First-principles data

Within r²SCAN, the Σ13 (510)[001] symmetric tilt grain boundary in bcc Mo is found to have a minimum Mo-Mo distance of 2.54 Å. Within HSE06-D3(BJ)//r2SCAN+rVV10, the reaction N-H* + AlCl3 → N-AlCl2* + HCl (first ligand exchange) on alpha-cristobalite SiO2 (101) with NH2 sites at an areal density of 4.9 per nm² (cell cross-section 1.63 nm² parallel to the surface) (remark: not checked against measurements; the surface is metastable, as it has a lower form) is found to have a reactant adsorption energy (negative if bound) of -2.44 eV, a net reaction energy including product desorption, from separated reactants to separated products of -0.98 eV, an energy of reaction from isolated reactants to isolated products, at the best site identified of -1.03 eV, a reaction energy excluding product desorption (separated reactants to adsorbed products) of -1.49 eV and a desorption energy of the gaseous product of 0.51 eV. The band of the bend of NH bonded to two Si (one mode per cell) at the reacting site after the step N-H* + SiMe3Cl → N-SiMe3* + HCl on β-Si3N4(0001) with 6.0 NH2 and 6.0 NH per nm² (1.5 nm² cell) was studied in rev-vdW-DF2 (remark: such values missed their lab check in r2SCAN+rVV10; the product may have lower forms), where its vibrational frequency in the harmonic approximation equals 1245 cm⁻¹. O vacancy in the vicinity of the a-Al2O3/a-HfO2 interface (4.1 Å into the amorphous HfO2 from interface 2, site bonded to 3 Hf, EF at the VBM of amorphous HfO2, vs. O2 molecules) was studied in HSE (remark: one site in one model; not checked against measurements), where its formation energy, charge state +1 equals 1.47 eV and its formation energy, charge state 0 equals 6.29 eV. The reaction BCl3 → BCl2* + Cl* on non-crystalline Al2O3 with 7.2 surface OH groups per square nanometer (cell footprint 1.11 nm²) was studied in r2SCAN+rVV10 (remark: this method missed its lab check on barriers; includes a surface proton's move; one patch of a glass that a learned potential made; other bonds change too; the slab has a lower form), where its activation barrier relative to the adsorbed state equals 0.40 eV. The C_{N}-Va_{N} associate in sinoite (disilicon dinitride oxide) (charge +3, spin 1/2, about C1 symmetry, nucleus: O with 2 Si at 1.62 to 1.63 Å, 2.79 Å from the atom with the most spin) was studied in DD-PBE0 on HSE06 geometries, where its isotropic hyperfine parameter a for ¹⁷O equals -5.95 MHz, its ¹⁷O dipolar hyperfine coupling T (A∥ = a_iso + 2T) equals -4.21 MHz, its ¹⁷O NQCC equals -5.22 MHz and its net spin within the atom's Voronoi cell equals 0.024 electrons. Within r²SCAN, a Zn atom (with a share of the trapped electrons; neighbours O at 1.95, 1.96 and 2.37 Å; nearest metal Zn at 2.58 Å; 3.72 Å from the defect) at an O vacancy holding one H (charge -1; as H on metal; the missing O was bonded to 2 Ga and 2 Zn; nearest metals Ga at 1.8 Å, Ga at 2.2 Å, Zn at 2.4 Å, Zn at 2.6 Å and Zn at 2.9 Å) in amorphous oxide with a metal composition of In:Ga:Zn = 1:3:6 (remark: not checked against measurements; a learned potential made the glass; metals trap two of the electrons, and in HSE06 such forms are almost never as stable as charge +1; without the cell's charged background, about 0.2 eV higher per unit of positive charge; with the core hole its sign may differ) is found to have a ΔEB(Zn 1s, initial state) with respect to the pristine-film Zn average of 0.79 eV and a ΔEB(Zn 1s, initial state) with respect to the same site in the defect-free cell of 0.66 eV. Within r2SCAN+rVV10//rev-vdW-DF2, the reaction cyclo[CH(SiCl)CHCHCHCH]* → cyclo[CH(Si)CHCHCHCH]* + Cl* on Si/Ti-terminated C54-TiSi2(131) (axes a < b < c) (remark: the same calculation in rev-vdW-DF2 missed its lab check; the barrier may be too low, as DFT didn't follow the whole path) is found to have an intrinsic activation energy of the surface step, from the adsorbed reactant of 0.44 eV. Within B2GP-PLYP-D3(BJ)//ωB97X-D3(BJ), the dissociative (e,2e) ionization of gas-phase MoCl(CO) to CO⁺ and neutral MoCl (remark: not checked against measurements) is found to have a thermochemical reaction threshold ΔE(0 K) of 15.50 eV. The N_{O}-Va_{O} associate in InGaZnO4 (IGZO) (P2/m) (ordered-cation model, O site with local environment Ga×2, Zn×2, mean 1.99 Å, and O site with local environment Ga×2, Zn×2, mean 2.03 Å, N↑ − N↓ equivalent to 1 μB at q = 0 and 0 μB at q = -1) was studied in HISS (remark: one charge is never the lowest (negative U); such barriers missed their lab check, and real ones can be far lower), where its classical electron capture barrier at charge 0 from the configuration coordinate diagram equals 0.09 eV, its Eb (Marcus), electron capture, q = 0 equals 0.09 eV and its Marcus-theory energy barrier to hole capture, initial charge -1 equals 1.08 eV. A surface F atom (bonded to 2 Hf; 1.1 Å below the adsorbate-free surface's top heavy atom; one of 2 alike) beside intact adsorbed aniline on fluorinated monoclinic HfO2(-111), with 18.3 F per nm² (coverage 0.76 per nm²) was studied in PBEsol ΔSCF on r2SCAN+rVV10 geometries (remark: its lab check passed, but had no case like this; the surface is metastable, as it has a lower form; a bond of the surface opens), where its binding energy Eb of the fluorine 1s level with respect to the vacuum level of the surface without adsorbates (calibrated to one measured line) equals 692.77 eV. Within PBE0-D3(BJ)//ωB97X-D3(BJ), gaseous IF2 (name: iodine difluoride) (remark: not checked against measurements) is found to have a vertical ionisation energy (VIE) of 11.02 eV, an adiabatic ionisation energy of 9.96 eV, an E(neutral) − E(anion) with both at the neutral equilibrium geometry of 3.36 eV, an adiabatic electron affinity of 3.93 eV and a VDE of the anion of 4.06 eV. Within r2SCAN-D4//ωB97X-D3(BJ), the gas-phase dissociative ionization e⁻ + InMe2(OCH2CF3) → InMe2⁺ + OCH2CF3 + 2 e⁻ (remark: not checked against measurements) is found to have a thermochemical reaction threshold ΔE(0 K) of 9.40 eV. Within LDA on PBEsol geometries, H atoms randomly occupying interstitial sites in Rh (rhodium) (Fm-3m) (c = 5.8/100 per lattice site) is found to have a density of states at the Fermi level of 1.2 states/(eV atom). The reaction MoF6 → MoF6* (between the inhibitors) at a full inhibitor layer of bis(dimethylamino)dimethylsilane (bound by SiMe2(NMe2)2 → SiC4H12N* + C2H6N*; 1.1 per nm²), less one molecule per cell, on clean TiN (100) facet (cell footprint 1.78 nm²) was studied in optB88-vdW//r2SCAN+rVV10 (remark: not checked against measurements; a lower path may exist; the top may be a constrained point on the way into the layer), where its transition-state energy referenced to the reactants at infinite separation equals -1.66 eV and its activation barrier relative to the adsorbed state equals 3.24 eV. Within transition-state theory on r2SCAN+rVV10, a single Co adatom on Cu(100) under 1.5% of biaxial compression (remark: not checked against measurements) is found to have a single-path hopping rate in the most favourable direction at 25 °C of 480 s⁻¹, a single-path hopping rate in the most favourable direction at 100 °C of 47000 s⁻¹, a single-path hopping rate in the most favourable direction at 250 °C of 8.6e+06 s⁻¹ and a single-path hopping rate in the most favourable direction at 400 °C of 1.5e+08 s⁻¹.